chalcopyrite BeSiAs₂ by PET-OMAD-S (machine-learned potential) => Voigt–Reuss–Hill shear modulus 51.66 GPa, modulus of elasticity (Hill average) 126.4 GPa, single-crystal elastic constant C11 123.2 GPa, single-crystal elastic constant C12 51.54 GPa, single-crystal elastic constant C13 52.91 GPa, single-crystal elastic constant C33 125.4 GPa
AgIn3Sb2Te2 (P-4m2) by PET-OMAD-S+D3(BJ) (machine-learned potential) => Voigt–Reuss–Hill shear modulus 18.79 GPa, modulus of elasticity (Hill average) 49.84 GPa, single-crystal elastic constant C11 78.26 GPa, single-crystal elastic constant C12 26.74 GPa, single-crystal elastic constant C13 39.70 GPa, single-crystal elastic constant C33 61.25 GPa